{"compound": "La2Rh4Bi3", "space_group": "No. 64", "method": "DFT (r2SCAN)", "formation energy [eV/atom]": -0.60}
{"compound": "triclinic NiV2O6", "method": "r²SCAN+U+rVV10", "formation energy [eV/atom]": -2.09}